According to DFT-LDA, Ba1 Ge3 Se2 Te2 (space group Pm) (remark: doubtful: the gap is so narrow that the bands may be crossed or inverted) has a calculated band gap Eg of 0.14 eV.
According to r2SCAN+rVV10, neutral Ge on the Ni site (GeNi) in titanium platinum nickel germanide (Ti2PtNiGe2) (space group P-4m2) (periodic cell with 24 atoms) (remark: doubtful: the moment doesn't fit the electron count, so bands are partly filled on this k-mesh) has a total magnetic moment per cell of 3.357 μB and a maximum site-projected spin moment of 0.529 μB.
At the HSE03 level, AgCu7 (space group P4/mmm) shows an electronic DOS in a window of about ±0.2 eV centered on the Fermi energy of 0.238 states/eV per atom.
According to r²SCAN, a (110) film of Ti2ZnGe3 (about 8 Å thick (on the ordered crystal's own axes), with Hf for the outermost Ti) has an electronic DOS in a window of about ±0.2 eV centered on the Fermi energy of 0.421 states/eV per atom.
According to TM, the (110) surface of CuAlGe (space group F-43m) (10.1 Å film) has an electron work function of 4.61 eV.
According to HSE, Nb incorporated on the Sc sublattice (NbSc) in CaScTiPt2 intermetallic (space group I-4m2) (substitution level 1/5) has an electronic DOS in a window of about ±0.4 eV centered on the Fermi energy of 0.541 states/eV per atom.
At the HISS level, a (110) slab of francium selenide (Fr2Se3) (space group Cmc21) (slab thickness = 19.5 Å) shows a calculated band gap Eg of 2.25 eV.
At the GGA-PBEsol level, the (0001) surface of Ba2NiF6 (space group P-3m1) (9.0 Å film) shows a net spin moment of 0.22 μB per atom.